Computed values

[Stillinger-Weber (force field)] rhombohedral ordered Cd0.5Zn0.5Se (R3m), under biaxial strain of +2% in the (0001) plane: volume = 25.7 Å³/atom
[GFN1-xTB (tight binding)] tetragonal ordered PbS0.2Se0.8 (I4/mmm), -2.25% biaxial strain in (110), no Poisson relaxation: energy relative to the unstrained cell = 25.65 meV/atom, mean in-plane stress, positive in tension = -7.559 GPa